Calculated properties

## In2Hf3N4 [P-3m1]
HSE06 results
electronic density of states near the Fermi level (within about 0.2 eV): 0.151 states/eV per atom

## LaIrSbO6 [P312], -4.5% biaxial strain in the (0001) plane, other dimensions held
LDA results
electronic density of states near the Fermi level (within about 0.2 eV): 0.697 states/eV per atom
spin polarisation of the electronic states near the Fermi level: -47.60 %
highest spin moment of any atom: 0.477 μB

## LaPdO4 [P-1]
PBEsol results
electronic density of states near the Fermi level (within about 0.2 eV): 0.618 states/eV per atom

## Ti6CoS2 [P-62m]
HSE06 results
electronic density of states near the Fermi level (within about 0.2 eV): 0.367 states/eV per atom

## Pt7Cu [Fm-3m], +2% uniaxial strain along [111], other dimensions held
PBEsol results
electronic density of states near the Fermi level (within about 0.2 eV): 1.260 states/eV per atom
energy relative to the unstrained structure: 7.094 meV/atom
uniaxial stress (tension positive): 7.532 GPa

## Y4Al5Zn [Amm2]
OFR2 results
electronic density of states near the Fermi level (within about 0.2 eV): 0.772 states/eV per atom

## Ga2Al2N3P [Cm], +2% uniaxial strain along [001], other dimensions held
optB88-vdW results
electronic density of states near the Fermi level (within about 0.2 eV): 0.039 states/eV per atom

## Co4Rh [I4/m]
LAK results
electronic density of states near the Fermi level (within about 0.2 eV): 0.659 states/eV per atom
spin polarisation of the electronic states near the Fermi level: -61.51 %
highest spin moment of any atom: 2.032 μB

## MoO3 [P6/mmm]
WC results
electronic density of states near the Fermi level (within about 0.2 eV): 0.169 states/eV per atom
average band velocity magnitude at EF: 6.249 10⁵ m/s

## SnPbAs2 [R3m], +2.4% shear strain between [11-20] and [1-100]
rMS-RPBEl results
electronic density of states near the Fermi level (within about 0.2 eV): 0.456 states/eV per atom
average band velocity magnitude at EF: 7.887 10⁵ m/s

## BaSr4Y4 [I4/mmm]
WC results
electronic density of states near the Fermi level (within about 0.2 eV): 1.733 states/eV per atom

## Zr2FeSi2 [C2/m]
r²SCAN results
electronic density of states near the Fermi level (within about 0.2 eV): 0.484 states/eV per atom

## Co2RuSi2 [R3m], on the lattice of Co2NiSi2
HISS results
electronic density of states near the Fermi level (within about 0.2 eV): 0.222 states/eV per atom
spin polarisation of the electronic states near the Fermi level: -20.77 %
highest spin moment of any atom: 1.409 μB

## Ba4Pt2AuZn [P-6m2]
r²SCAN results
remark: doubtful: the average over energy may be far from the value at the Fermi level itself, and can even change the other way
electronic density of states near the Fermi level (within about 0.2 eV): 0.682 states/eV per atom

## Pt7Al [Fm-3m], +3% uniaxial strain along [111], other dimensions held
SCAN+rVV10 results
remark: doubtful: the average over energy may be far from the value at the Fermi level itself, and can even change the other way
electronic density of states near the Fermi level (within about 0.2 eV): 1.032 states/eV per atom

## NbGe2 [I4/mmm], -1.5% biaxial strain in the (001) plane
vdW-DF2 results
electronic density of states near the Fermi level (within about 0.2 eV): 0.357 states/eV per atom
average band velocity magnitude at EF: 6.253 10⁵ m/s
energy relative to the unstrained structure: 6.413 meV/atom
average in-plane stress (σxx + σyy)/2 (tensile > 0): -3.708 GPa